Computed values

In on P's site in zinc-blende InP (space group F-43m) (charge +3, spin 1/2, about Cs symmetry, nucleus: In with 3 In at 2.87 to 3.06 Å and 2 P at 3.00 to 3.30 Å, part of the defect and with the most spin) was studied in DD-PBE0 on HSE06 geometries (remark: this charge is never the stable one; the isotropic part lacks core polarization), where its isotropic ¹¹⁵In hyperfine coupling a equals -360 MHz and its axial ¹¹⁵In hyperfine coupling b (A∥ = a + 2b) equals 136 MHz.
Within r²SCAN on HSE06 geometries, the In_Sn defect in rutile stannic oxide (space group P4_2/mnm) (charge +1, spin 1, about C2v symmetry, nucleus: In with 6 O at 2.06 to 2.31 Å, part of the defect, 2.3 Å from the atom with the most spin) (remark: the isotropic part lacks core polarization) is found to have an isotropic ¹¹⁵In hyperfine coupling a of -46.6 MHz and an axial ¹¹⁵In hyperfine coupling b (A∥ = a + 2b) of -1.01 MHz.
Within HSE06, In on Ge's site next to N on Ge's site in diamond-cubic Ge (space group Fd-3m) (at the measured lattice, charge -1, spin 1/2, about C3v symmetry, nucleus: In with 1 N at 2.32 Å and 3 Ge at 2.60 Å, part of the defect, 3.46 Å from the atom with the most spin) (remark: the cell is far too small for this state; sensitive to the k-mesh; rough, as it's sensitive to the k-mesh; the isotropic part lacks core polarization) is found to have an isotropic ¹¹⁵In hyperfine coupling a of -21.7 MHz and an axial ¹¹⁵In hyperfine coupling b (A∥ = a + 2b) of 8.38 MHz.
The (Ga_In–Zn_In) defect complex in c-indium(III) oxide (charge 0, spin 1/2, on the In site with 6 O at a mean 2.18 Å and the In site with 6 O at a mean 2.19 Å, about C1 symmetry, nucleus: In with 6 O at 2.13 to 2.31 Å, 2.31 Å from the atom with the most spin) was studied in PBEsol on HSE06 geometries (remark: a lower, rearranged state exists; the isotropic part lacks core polarization), where its isotropic ¹¹⁵In hyperfine coupling a equals -53.9 MHz and its axial ¹¹⁵In hyperfine coupling b (A∥ = a + 2b) equals -1.97 MHz.
The (Mg_Zn–W_In) defect complex in IGZO (InGaZnO4) (space group P2/m) (Ga and Zn ordered in rows, charge +1, spin 1, on the In site with 6 O at a mean 2.19 Å, about C1 symmetry, nucleus: In with 6 O at 2.14 to 2.23 Å, 3.34 Å from the atom with the most spin) was studied in PBEsol on HSE06 geometries (remark: sensitive to the k-mesh; the isotropic part lacks core polarization), where its isotropic ¹¹⁵In hyperfine coupling a equals 397 MHz and its axial ¹¹⁵In hyperfine coupling b (A∥ = a + 2b) equals 2.77 MHz.
The (In_Ga–Mn_Ga) defect complex in gallium(III) nitride (GaN) (charge +1, spin 3/2, about C1 symmetry, nucleus: In with 4 N at 2.09 to 2.16 Å, part of the defect, 3.21 Å from the atom with the most spin) was studied in HSE06 (remark: the isotropic part lacks core polarization), where its isotropic ¹¹⁵In hyperfine coupling a equals 32.6 MHz and its axial ¹¹⁵In hyperfine coupling b (A∥ = a + 2b) equals 1.18 MHz.
Within PBEsol on HSE06 geometries, the (Au_Si–In_Si) defect complex in silicon (Si) (charge +1, spin 1/2, about Cs symmetry, nucleus: In with 3 Si at 2.54 to 2.55 Å and 1 Au at 2.73 Å, part of the defect, 4.03 Å from the atom with the most spin) (remark: the isotropic part lacks core polarization) is found to have an isotropic ¹¹⁵In hyperfine coupling a of -37.0 MHz and an axial ¹¹⁵In hyperfine coupling b (A∥ = a + 2b) of 13.0 MHz.
The (In_Hf–Cu_i) defect complex in monoclinic hafnia (charge -1, spin 1/2, about C1 symmetry, nucleus: In with 7 O at 2.16 to 2.34 Å and 1 Cu at 2.58 Å, part of the defect, 2.58 Å from the atom with the most spin) was studied in PBEsol on HSE06 geometries (remark: this charge is never the stable one; the isotropic part lacks core polarization), where its isotropic ¹¹⁵In hyperfine coupling a equals 74.3 MHz and its axial ¹¹⁵In hyperfine coupling b (A∥ = a + 2b) equals -0.44 MHz.
Within HSE06, In on Ga's site next to Mg on Ga's site in β-Ga2O3 (space group C2/m) (charge +1, spin 1, on the Ga site with 6 O at a mean 2.00 Å and the Ga site with 6 O at a mean 2.00 Å, about C1 symmetry, nucleus: In with 6 O at 2.07 to 2.20 Å, part of the defect, 3.66 Å from the atom with the most spin) (remark: the isotropic part lacks core polarization) is found to have an isotropic ¹¹⁵In hyperfine coupling a of -3.58 MHz and an axial ¹¹⁵In hyperfine coupling b (A∥ = a + 2b) of 0.29 MHz.